First-principles data

According to MACE-MPA-0 (machine-learned potential), Ba10InAl10Bi [Pmm2] has a VRH shear modulus G of 18.22 GPa, an E$_{VRH}$ of 45.38 GPa and a Poisson's ratio (Hill) of 0.246. At the PBEsol level, WMoPt2 [Pmm2] shows a K$_0$ of 314 GPa. According to PBE, Pb replacing Bi in VBiSe$_4$ [P-6m2] (1 in 4) has a near-Fermi-level density of states (DOS, window half-width ≈ 0.4 eV) of 0.631 states/eV per atom, a DOS spin polarization near E$_F$ of -7.52 %, a M$_{tot}$ per cell of 3.909 μB and a highest spin magnetic moment among all atomic sites of 1.019 μB. At the PBEsol level, the (11-20) surface of SnC [P3m1] (3.5 Å film) shows a calculated band gap of 0.20 eV.